DFT results

We ran HSE06 on an arsenic-on-hafnium substitution in monoclinic HfO$_{2}$ (P2$_{1}$/c, #14) (net spin 1 μB at charge -4 and 0 μB at charge -5) (remark: it has rearranged away from the named sites; one charge is never the lowest (negative U); such energies were too low in their lab check) and found that its vertical emission energy if radiative (electron capture at charge -4) is 0.26 eV and its vertical photoionization energy (electron release from charge -5) is 1.99 eV.